Simulation summary

Crystal & Space group & Case & Theory & Mean density of states in a window of roughly ±0.4 eV centred on E$_{F}$ [states/eV per atom] \\
\hline
Sr$_{2}$Pt$_{3}$Al$_{4}$Ge & P$\bar{4}$m2 & In$_{\mathrm{Ge}}$ center, 1/4 substitution & r2SCAN+SOC & 0.456 \\